Mg3CuAu4 in P4/mmm / r²SCAN / volumetric mass density 11.50 g/cm3 / formation energy with respect to competing phases 13 meV/atom / energy of cohesion 3.31 eV/atom / electronic density of states at the Fermi level N(E_F) 0.27 per eV per atom
Ti8C2N in C2/m, monoclinic / r²SCAN / volumetric mass density 4.58 g/cm3 / formation energy with respect to competing phases 93 meV/atom / energy of cohesion 5.94 eV/atom / electronic density of states at the Fermi level N(E_F) 0.66 per eV per atom
double perovskite Ca2ScSbO6 / r²SCAN / volumetric mass density 4.68 g/cm3 / formation energy with respect to competing phases -54 meV/atom / energy of cohesion 5.73 eV/atom
ZrSnO3 in R-3, rhombohedral / r²SCAN+rVV10 / volumetric mass density 4.97 g/cm3 / formation energy with respect to competing phases 165 meV/atom / energy of cohesion 6.30 eV/atom
Hf2GaSb3 in P-4m2 / r²SCAN+rVV10 / volumetric mass density 10.03 g/cm3 / formation energy with respect to competing phases -35 meV/atom / energy of cohesion 4.67 eV/atom / electronic density of states at the Fermi level N(E_F) 0.33 per eV per atom
Sc3ZrO in Cm / r²SCAN+rVV10 / volumetric mass density 4.23 g/cm3 / formation energy with respect to competing phases 36 meV/atom / energy of cohesion 5.58 eV/atom / electronic density of states at the Fermi level N(E_F) 0.59 per eV per atom
CaIrGe2 in Immm / r²SCAN / volumetric mass density 8.10 g/cm3 / formation energy with respect to competing phases 23 meV/atom / energy of cohesion 4.89 eV/atom / electronic density of states at the Fermi level N(E_F) 0.51 per eV per atom
Ag2HgSiSe2S2 in C2 / r²SCAN / volumetric mass density 5.80 g/cm3 / formation energy with respect to competing phases 37 meV/atom / energy of cohesion 3.09 eV/atom
LiMn2I6 in P-31m, trigonal / r²SCAN+rVV10 / volumetric mass density 5.00 g/cm3 / formation energy with respect to competing phases 17 meV/atom / energy of cohesion 2.75 eV/atom / electronic density of states at the Fermi level N(E_F) 0.71 per eV per atom
Ca8Zr3OsO16 in C2/m / r²SCAN / volumetric mass density 4.74 g/cm3 / formation energy with respect to competing phases 31 meV/atom / energy of cohesion 6.30 eV/atom
Ba2ThS4 in Cc, monoclinic, spin-unpolarized / r²SCAN / volumetric mass density 5.50 g/cm3 / energy of cohesion 5.48 eV/atom
Ag2ZnGeTeS3 in Cm, monoclinic / r²SCAN+rVV10 / volumetric mass density 5.22 g/cm3 / formation energy with respect to competing phases 70 meV/atom / energy of cohesion 3.33 eV/atom
Cs2AsP2 in Fmmm, orthorhombic / r²SCAN+rVV10 / volumetric mass density 3.69 g/cm3 / formation energy with respect to competing phases 13 meV/atom / energy of cohesion 2.94 eV/atom
La3RhSe2 in I4/mmm, tetragonal / r²SCAN / volumetric mass density 6.64 g/cm3 / formation energy with respect to competing phases 40 meV/atom / energy of cohesion 5.45 eV/atom / electronic density of states at the Fermi level N(E_F) 0.66 per eV per atom
KHgBr3 in C2/c, monoclinic / r²SCAN+rVV10 / volumetric mass density 4.70 g/cm3 / formation energy with respect to competing phases 43 meV/atom / energy of cohesion 2.31 eV/atom
NbV3Te8 in P-6m2, hexagonal / r²SCAN+rVV10 / volumetric mass density 6.67 g/cm3 / formation energy with respect to competing phases 107 meV/atom / energy of cohesion 3.91 eV/atom / electronic density of states at the Fermi level N(E_F) 0.32 per eV per atom
Ni8Ge16B in P1, triclinic, spin-unpolarized / r²SCAN / volumetric mass density 7.35 g/cm3 / energy of cohesion 4.22 eV/atom / electronic density of states at the Fermi level N(E_F) 0.311 per eV per atom
forsterite (magnesium orthosilicate) in Pnma, orthorhombic / r²SCAN / volumetric mass density 3.23 g/cm3 / formation energy with respect to competing phases -28 meV/atom / energy of cohesion 5.86 eV/atom; vs experiment: density 3.214 g/cm³ (forsterite, 298 K, theoretical, from X-ray diffraction)
La4Ni3O8 in I4/mmm / r²SCAN+U / volumetric mass density 6.87 g/cm3 / formation energy with respect to competing phases 122 meV/atom
Pb4TiO6 in Cc, monoclinic / r²SCAN / volumetric mass density 7.72 g/cm3 / formation energy with respect to competing phases 101 meV/atom / energy of cohesion 4.74 eV/atom
Li15Sn4 in I-43d, cubic / r²SCAN / volumetric mass density 2.69 g/cm3 / formation energy with respect to competing phases 2 meV/atom / energy of cohesion 2.34 eV/atom / electronic density of states at the Fermi level N(E_F) 0.31 per eV per atom
Li2ZnSnS4 in Pmn21 / r²SCAN+rVV10 / volumetric mass density 3.22 g/cm3 / formation energy with respect to competing phases 0 meV/atom / energy of cohesion 3.62 eV/atom; vs experiment: Li2ZnSnS4 (phase not stated): density 3.173 g/cm³ (calculated from X-ray cell)
YNi2 in Fd-3m, cubic / r²SCAN / volumetric mass density 7.58 g/cm3 / formation energy with respect to competing phases 5 meV/atom / energy of cohesion 4.83 eV/atom / electronic density of states at the Fermi level N(E_F) 0.39 per eV per atom
K2TlGdI6 in C2, monoclinic / r²SCAN / volumetric mass density 4.08 g/cm3 / formation energy with respect to competing phases 10 meV/atom / energy of cohesion 3.01 eV/atom
melilite-type Ba2ZnGe2O7 / r²SCAN / volumetric mass density 5.09 g/cm3 / formation energy with respect to competing phases -22 meV/atom / energy of cohesion 5.15 eV/atom
La2Ni2Zn in Immm / r²SCAN / volumetric mass density 7.52 g/cm3 / formation energy with respect to competing phases 3 meV/atom / energy of cohesion 4.05 eV/atom / electronic density of states at the Fermi level N(E_F) 0.77 per eV per atom
Ba16Co15RhO48 in P-1, triclinic / r²SCAN+U / volumetric mass density 6.12 g/cm3 / formation energy with respect to competing phases 2 meV/atom
Ag8Mg3Ga4TaF28 in P1, triclinic / r²SCAN / volumetric mass density 5.56 g/cm3 / formation energy with respect to competing phases 124 meV/atom / energy of cohesion 4.12 eV/atom
LiCr(PO4)F in P-1 / r²SCAN+U / volumetric mass density 3.40 g/cm3 / formation energy with respect to competing phases -21 meV/atom
HgGa2Se3 in P2_1/m, monoclinic / r²SCAN+D4 / volumetric mass density 5.27 g/cm3 / formation energy with respect to competing phases 81 meV/atom
NbMoS4 in Pm, monoclinic / rev-vdW-DF2 / volumetric mass density 4.78 g/cm3 / formation energy with respect to competing phases 9 meV/atom / electronic density of states at the Fermi level N(E_F) 0.46 per eV per atom
lead sulfite (PbSO3) in Pnma, orthorhombic / r²SCAN / volumetric mass density 6.43 g/cm3 / formation energy with respect to competing phases 95 meV/atom / energy of cohesion 4.23 eV/atom; vs experiment: density 6.468 g/cm³